First-principles data

La5CoAu2 (Pbam), (010) surface, 12.4 Å film | DFT-PBEsol | WF 2.7 eV
RbBS2(10-10) surface (#167), 7.6 Å slab | DFT-HSE06 | specific surface energy 0.3 J m⁻²
Cd6SSe5 (#65), neutral Cd vacancy (V_Cd) (site 4 of 4), 24-site supercell | DFT-HSE06 | average DOS within approximately ±0.4 eV of the Fermi level 0.459 states/eV per atom
ZrTi2PdSi4 (#6) | DFT-r2SCAN | lattice parameter a 5.171 Å | cell length b 3.699 Å | length of lattice vector c 6.536 Å | conventional unit-cell parameter β 94.71 °
VCr4Al (F-43m), neutral V-on-Cr antisite, 24-atom cell | DFT-PBEsol | average DOS within approximately ±0.4 eV of the Fermi level 0.644 states/eV per atom
β-Ta2N(11-20) surface, 10.5 Å slab | DFT-r2SCAN | average nearest-neighbor distance 2.115 Å | film thickness measured between the outermost atomic centers 9.248 Å | shortest nearest-neighbor distance 2.071 Å
BaIrRhSi2 (#119), neutral Rh vacancy (V_Rh), 25-site supercell | DFT-PBEsol | average DOS within approximately ±0.4 eV of the Fermi level 0.320 states/eV per atom
Ti6Ta2Mo(0001) surface (#147), 11.2 Å slab | HISS | computed bandgap energy 0.0 eV
K4Cu2SbBi (#38), Hg on the Cu site (Hg_Cu), 1 out of 8 | DFT-HSE06 | computed widest gap in the density of states around EF 0.782 eV | computed occupied-unoccupied gap 0.000 eV
YPd2Zn4 (P42/mnm), (100) surface, 3.7 Å film | DFT-r2SCAN | average nearest-neighbor distance 2.526 Å | film thickness measured between the outermost atomic centers 3.257 Å | shortest nearest-neighbor distance 2.450 Å
LaFe2Si(11-20) surface (#160), 7.8 Å slab | DFT-PBEsol | net magnetization 0.7 μ_B/atom
CoAl5 (#140) | DFT-r2SCAN | lattice parameter a 6.224 Å | length of lattice vector c 9.477 Å
Ti6O (#163), Se on the O site (Se_O), 1 out of 6 | DFT-r2SCAN | substitution energy E_sub 5.4 eV
Sc4Ir2Rh(10-11) surface (#166), 7.6 Å slab | r2SCAN+rVV10 | specific surface energy 2.0 J m⁻²
Fe3Al, (10-10) film, ~9 Å slab cut parallel to the {10-10} planes of the hexagonal parent structure | MS-B86bl | WF 4.4 eV
Mg4Zn11CdSe16 (#119) | DFT-HSE06 | lattice parameter a 8.187 Å | length of lattice vector c 23.19 Å